DFT results

- amorphous In-Zn mixed oxide with a molar In-to-Zn ratio of 1:2, In atom (bonded to 5 O; 3.25 Å from the defect) at an O vacancy holding one H (charge +1; as H on metal; the missing O was bonded to 2 In and 1 Zn; nearest metals Zn at 1.8 Å, In at 2.0 Å, In at 2.3 Å, In at 3.2 Å and Zn at 3.5 Å): HSE06 on r2SCAN geometries (remark: such values missed their lab check, which had only other elements; a learned potential made the glass) ¹¹⁵In quadrupolar coupling constant C_Q 155 MHz
- a-InGaZnO (In:Ga:Zn = 1:1:2), In atom (neighbours O at 2.14, 2.17, 2.18 and 2.18 Å; H at 2.38 Å; nearest metal Zn at 2.75 Å; 2.02 Å from the defect) with the most spin in its sphere at an O vacancy holding one H (charge 0; as H on metal; the missing O was bonded to 3 In and 1 Zn; nearest metals Zn at 1.9 Å, In at 2.0 Å, In at 2.3 Å, In at 2.6 Å and Zn at 3.7 Å): HSE06 on r2SCAN geometries (remark: a learned potential made the glass; it may ionize in a larger cell; this form is never the stable one in HSE06) spin-up minus spin-down s-electron count in the atomic PAW sphere 0.186 electrons, p component of the local spin magnetization in the PAW sphere 0.061 electrons, spin-up minus spin-down d occupation in the atom's PAW sphere 0.005 electrons
- 4H-silicon carbide (#186), As on the Si site neighboring Cl on the C site, 4H polytype, charge +1, spin 1/2, on the hexagonal site of C and the hexagonal site of Si, about Cs symmetry, nucleus: C with 4 Si at 1.83 to 1.90 Å, 1.83 Å from the atom with the most spin: r2SCAN on HSE06 geometries (remark: in a test radical the isotropic part was over 25% off the all-electron value) A_iso(¹³C) 31.1 MHz, dipolar part of the ¹³C hyperfine interaction, (A∥ − A_iso)/2 1.42 MHz
- wurtzite AlN(0001) capacitor with short-circuited Pt(111) electrodes, 8 cation planes thick, fcc Pt strained to fit the film, abrupt single-domain model, with 1/3 H added for each outermost cation at its top interface, polarized toward the top interface, planes counted from the interface that the polarization points away from: r2SCAN+rVV10 (remark: not checked against measurements; an electrode reconstructed) cation–anion polar displacement along the film normal in cation plane 1 0.51 Å, cation–anion polar displacement along the film normal in cation plane 2 0.58 Å, cation–anion polar displacement along the film normal in cation plane 3 0.59 Å, cation–anion polar displacement along the film normal in cation plane 4 0.59 Å, cation–anion polar displacement along the film normal in cation plane 5 0.59 Å, cation–anion polar displacement along the film normal in cation plane 6 0.59 Å
- o-hafnium oxide (#29), Li on the Hf site: DFT-r2SCAN nearest-neighbour distance dNN of Li (neighbour: O), charge +3 1.96 Å, Li displacement from the ideal lattice site, charge state +3 0.59 Å
- reaction W((CH3)3CN)2(N(CH3)2)2(g) + NH3(g) → W(s) + 5 HCN(g) + 7 CH4(g): ωB97M(2) with measured sublimation enthalpies (remark: the same calculation in ωB97M-V missed its lab check) enthalpy of reaction at 298 K 4.31 eV
- PtAl2 (Fm-3m), V migration by the vacancy mechanism, on Al's site, paired with a vacancy of Al: DFT-r2SCAN (remark: not checked against measurements) solute–vacancy binding enthalpy at 0 K (positive when the pair is bound) 0.04 eV
- a-InGaZnO (In:Ga:Zn = 1:4:1), Ga atom (bonded to 4 O; 2.36 Å from the defect) at interstitial H (charge -1; as a hydroxyl; nearest metals Zn at 2.4 Å, Ga at 2.4 Å, Ga at 2.4 Å, Ga at 2.5 Å and Ga at 2.7 Å): LAK on r2SCAN geometries (remark: such values missed their lab check; a learned potential made the glass; metals trap two of the electrons, and in HSE06 such forms are almost never as stable as charge +1; includes a lasting rearrangement of the glass) gallium-71 quadrupolar coupling C_Q -17.2 MHz
- a-InGaZnO (In:Ga:Zn = 3:2:1), O atom (bonded to 2 In and 1 Ga; to 3 In and 1 Ga without the defect; 3.43 Å from the defect) at an O vacancy holding two H (charge +2; as one H on metal and a hydroxyl; the missing O was bonded to 2 In, 1 Ga and 1 Zn; nearest metals Zn at 1.8 Å, Ga at 1.9 Å, In at 2.8 Å, In at 2.8 Å and In at 3.2 Å): DFT-r2SCAN (remark: not checked against measurements; a learned potential made the glass; without the cell's charged background, about 0.2 eV higher per unit of positive charge; with the core hole its sign may differ) initial-state chemical shift of the O 1s binding energy from its mean in the defect-free film 0.08 eV, O 1s binding energy shift in the initial-state approximation, relative to the same atom without the defect 0.18 eV
- stepped Au(100) surface with a single Fe adatom at a close-packed step: transition-state theory on PBEsol with r2SCAN+rVV10's prefactor (remark: the same calculation in r2SCAN+rVV10 missed its lab check on barriers) per-path rate constant for adatom hopping on the terrace at 25 °C 1.1e-06 s⁻¹, per-path rate constant for adatom hopping on the terrace at 100 °C 0.0062 s⁻¹, per-path rate constant for adatom hopping on the terrace at 250 °C 120 s⁻¹, per-path rate constant for adatom hopping on the terrace at 400 °C 27000 s⁻¹
- wurtzite GaN with Nd on 33.3% of the cation sites, stress-free, one quasi-random Ga32Nd16N48 cell: DFT (LDA) (remark: not checked against measurements) static dielectric constant in the c-plane, strain-clamped 13.89, clamped static relative permittivity along the c axis 16.75
- ruthenium monosilicide (RuSi) (#221), [110] compression with full transverse and shear relaxation: DFT-r2SCAN (remark: not checked against measurements; run without spin, though a magnetic state lies lower at the highest stress; approximate; only a few wavevectors were tested) Cauchy stress at the first lattice instability (soft-phonon type) 30.5 GPa, compressive strain (L0 − L)/L0 at the first loss of stability 8.1 %
- vacant O site near the boundary between non-crystalline HfO2 and non-crystalline SiO2 (model 2), 1.2 Å into the amorphous SiO2 from interface 1, total charge 0, reaction: Si-Si + H2O → Si-OH + H-Si: RPBE + transition-state theory with a kT/h prefactor (remark: one path at one site in one model; not checked against measurements) log10 of the ZPE-corrected forward rate constant in s⁻¹ at 125 °C -14.7, log10 of the ZPE-corrected forward rate constant in s⁻¹ at 400 °C -3.2, log10 of the backward rate constant in s⁻¹, including ZPE correction, at 125 °C -9.3, log10 of the backward rate constant in s⁻¹, including ZPE correction, at 400 °C 0.0
- amorphous Ga-Zn mixed oxide with a molar Ga-to-Zn ratio of 2:1, O atom (bonded to 2 Ga and 2 Zn; 3.28 Å from the defect) at interstitial H (charge +1; as a hydroxyl; nearest metals Ga at 2.4 Å, Zn at 2.5 Å, Ga at 2.5 Å, Ga at 2.6 Å and Zn at 3.3 Å): DFT-r2SCAN (remark: not checked against measurements; a learned potential made the glass; without the cell's charged background, about 0.2 eV higher per unit of positive charge; with the core hole its sign may differ) initial-state chemical shift of the O 1s binding energy from its mean in the defect-free film -0.07 eV, O 1s binding energy shift in the initial-state approximation, relative to the same atom without the defect 0.08 eV
- As_2O≡Ga• centre near the interface of Al2O3 on cation-terminated In0.5Ga0.5As(001), 0.5 Å into the In0.5Ga0.5As from interface 1, the upper cation-terminated (001) face of In0.5Ga0.5As against Al2O3, total charge 0, reaction: among the atoms of Ga• + NH3, a step that breaks N-H and forms Ga-H and Al-O: r2SCAN + harmonic transition-state theory (remark: one path at one site in one model; a more direct path may be much lower; the products have a lower arrangement; only H's modes are counted, with one too many at the saddle; no tunnelling; not checked against measurements) factor by which the reverse reaction is faster with hydrogen than with deuterium at 125 °C 1.4, factor by which the reverse reaction is faster with hydrogen than with deuterium at 400 °C 1.2
- IrSi (Pnma), Br migration by the interstitial mechanism, at rest Br takes a site of Si and pushes that atom out: RPBE on rescaled r2SCAN geometries (remark: not checked against measurements; the lowest interstitial has a host atom off its site, which may take a high barrier to reach; the small cell strains the interstitial, raising its energy; the small cell strains the saddle, raising its energy) diffusion barrier in the (001) plane without zero-point correction 1.53 eV, ZPE-corrected (001) in-plane migration barrier (ZPE from r2SCAN) 1.53 eV
- solid Gd(C13H28N3)(C5H5)2 (C13H28N3 has SMILES CC(C)N=C([N-]C(C)C)N(C(C)C)C(C)C), molecular crystal, space group P21/c, 4 formula units per primitive cell, hypothetical packing copied from the Y analogue: rev-vdW-DF2 (remark: this method missed its lab check on differences between like compounds; this functional's sublimation energies depend on the pseudopotentials) sublimation energy at 0 K without ZPE 143.4 kJ mol⁻¹, enthalpy of sublimation at 298 K, estimated as the static sublimation energy minus 2RT 138.4 kJ mol⁻¹, negative of the intermolecular lattice energy 148.8 kJ mol⁻¹, energy of the gas-phase optimised molecule relative to the isolated molecule in its crystal conformation -5.4 kJ mol⁻¹
- GaN(10-10) with OH singly capping each uppermost Ga and H singly capping each uppermost N, at an adsorbed HCl loading of 2.0 per nm², reaction HCl(g) → HCl(surface, split or whole), 0.99 nm^2 surface supercell: r2SCAN+rVV10 (remark: not checked against measurements) average reaction energy from zero to this coverage -1.23 eV, mean reaction energy between 1.0 nm⁻² and this coverage -0.95 eV
- purple plague (AuAl2) (#225), Zn diffusing by the vacancy mechanism, occupying the Al lattice site, associated with a missing Al atom: DFT-r2SCAN (remark: this method missed its lab check) Q at fixed vacancy concentration 1.06 eV
- freestanding (001)-oriented monoclinic Hf0.5Zr0.5O2 (P21/c) thin film with a thickness of 6 cation layers, Hf and Zr in alternate planes, 2×1 cell, bare, doped with 1 La for Hf and 1 interstitial H per 53 Å² cell, dopants in the middle layers: r2SCAN on r2SCAN+rVV10 geometries (remark: not checked against measurements; its sign can depend on which middle layer the dopants took) vacuum-level step of the doped film minus that of the undoped film (each as the originally higher-level face minus the other) -0.23 eV
- a 6-atom Rh cluster on α-cristobalite SiO2(101) with 4.9 NH2 per nm², unreacted with the surface: rev-vdW-DF2 (remark: the same calculation in r2SCAN+rVV10 missed its lab check; may include a change of the surface itself; the surface is metastable, as it has a lower form; the flat form isn't level) heaped or upright minus flat-lying energy difference -1.08 eV
- amorphous Ga-Zn oxide (Ga:Zn = 5:1), O atom (bonded to 3 Ga; 3.33 Å from the defect) at interstitial H (charge -1; as a hydroxyl; nearest metals Ga at 2.4 Å, Ga at 2.5 Å, Ga at 2.5 Å, Ga at 2.6 Å and Zn at 2.6 Å): DFT-r2SCAN (remark: such values missed their lab check; a learned potential made the glass; metals trap two of the electrons; includes a lasting rearrangement of the glass) ¹⁷O C_Q 5.15 MHz, asymmetry parameter η of the electric field gradient tensor 0.62
- Ni at a Σ17(530)[001] STGB of bcc Mo, solute swapped for a Mo atom 1.9 Å from the plane of the boundary, one per 0.87 nm² of boundary area: DFT-r2SCAN (remark: this method missed its lab check) ΔE_seg (bulk Mo substitutional reference, negative = exothermic segregation) -0.40 eV
- loss of CH3 from adsorbed Al(CH3)2Cl, giving Al(CH3)Cl* and CH3*, on Al-terminated RuAl(100) already carrying 11.2 CO per nm², cell cross-section 1.07 nm^2: harmonic transition-state theory on rev-vdW-DF2 (remark: this method missed its lab check on clean surfaces' barriers; the layer rearranges into a higher form than its reference, and a lower one may exist; the barrier may be far too high, as the top wasn't joined to the reactant; no saddle, as the path falls straight to the products; may be too fast, as any rise to the separated fragments isn't counted) log10 of the forward rate constant in s⁻¹ at 200 °C -25.9, log10 of the forward rate constant in s⁻¹ at 300 °C -19.8, log10 of the forward rate constant in s⁻¹ at 400 °C -15.5, log10(reaction probability per collision from the gas) at 300 °C, site blocking by the layer ignored -34.3